## C4Sc2Zr3 (C2/m)
r2SCAN meta-GGA results
density ρ: 5.21 g/cm³
energy above the convex hull of competing phases: 16 meV per atom
atomization energy per atom: 7.02 eV/atom
Fermi-level density of states: 0.27 per eV per atom

## B2Co3Gd (P6/mmm)
r2SCAN meta-GGA results
density ρ: 9.06 g/cm³
energy above the convex hull of competing phases: 36 meV per atom
atomization energy per atom: 5.47 eV/atom
Fermi-level density of states: 0.34 per eV per atom

## Li4PdSn (P3m1)
r2SCAN meta-GGA results
density ρ: 4.25 g/cm³
energy above the convex hull of competing phases: 46 meV per atom
atomization energy per atom: 2.68 eV/atom
Fermi-level density of states: 0.33 per eV per atom

## B2FeO6Sn (R-3)
r2SCAN+U results
density ρ: 4.92 g/cm³
energy above the convex hull of competing phases: -24 meV per atom

## Na2Ni3O5 (C2/m)
r2SCAN+U+rVV10 results
density ρ: 5.18 g/cm³
energy above the convex hull of competing phases: 42 meV per atom
Fermi-level density of states: 0.20 per eV per atom

## NTi4 (P2/m)
r2SCAN meta-GGA results
density ρ: 4.69 g/cm³
energy above the convex hull of competing phases: 28 meV per atom
atomization energy per atom: 5.55 eV/atom
Fermi-level density of states: 0.50 per eV per atom

## Hg2Tl7 (P-3m1)
r2SCAN+rVV10 results
density ρ: 11.96 g/cm³
energy above the convex hull of competing phases: 7 meV per atom
atomization energy per atom: 2.00 eV/atom
Fermi-level density of states: 0.41 per eV per atom

## L10 MnGa (P4/mmm)
r2SCAN meta-GGA results
density ρ: 7.33 g/cm³
atomization energy per atom: 3.27 eV/atom
Fermi-level density of states: 0.331 per eV per atom

## S4SnTl2Zn (I-42m)
r2SCAN+rVV10 results
density ρ: 6.16 g/cm³
energy above the convex hull of competing phases: 30 meV per atom
atomization energy per atom: 3.37 eV/atom

## SSb2Te2 (R-3m)
r2SCAN+D4 results
density ρ: 5.84 g/cm³
energy above the convex hull of competing phases: 3 meV per atom

## Ge3Ti5 (P6_3/mcm)
DFT (PBEsol) results
density ρ: 6.06 g/cm³
energy above the convex hull of competing phases: -43 meV per atom
Fermi-level density of states: 0.59 per eV per atom

## Ca2O3Zr (Immm)
r2SCAN meta-GGA results
density ρ: 4.73 g/cm³
energy above the convex hull of competing phases: 222 meV per atom
atomization energy per atom: 5.96 eV/atom
Fermi-level density of states: 0.29 per eV per atom